Calculated properties

Compound  Symmetry  Case  Method  Remark  Substitution energy [eV]
monoclinic Sr3GaSb3  P21/c  point defect Cd_Ga (site 1 of 2), 1/8 substitution  BLYP  doubtful: it includes the strain energy of another functional's geometry  0.14
Sc6Ge2PS3  P-1  Se substituting for S (site 1 of 2), 1 in 9  MACE-MPA-0 (machine-learned potential)  -  0.43
monoclinic Y3Zn2Ga4  C2/m  point defect In_Ga (next to 2 Ga and 1 Zn), 1/12 substitution  r²SCAN  -  0.50
tetragonal CuCr2Te4  I41/amd  point defect Ga_Cu, 1/4 substitution  HSE  -  -0.69
trigonal Mg3Ru3Ga2B  P31m  point defect Mn_Mg, 1/9 substitution  GGA-PBEsol  -  -0.01
trigonal WTiSi3C5  P3m1  point defect B_C (next to 1 Si and 3 Ti), 1/20 substitution  GAM  doubtful: the cells may differ in a second way, such as a distortion that only some of them made, so their differences needn't come from the stated change  1.61
orthorhombic RaPdO2  Cmcm  point defect P_O, 1/16 substitution  mBEEF  doubtful: it includes the strain energy of another functional's geometry  3.33
rhombohedral ordered Sn0.3Ge0.1Si0.6  R3m  point defect Al_Sn (site 2 of 3), 1/12 substitution  HSE  -  -0.03